Simulation summary

Al4AsGa2N5 (space group Cm, monoclinic), oxygen-on-nitrogen substitution (site 2 of 5), 1 of 10 replaced by MACE-MPA-0 (machine-learned potential) => energy of substitution -2.73 eV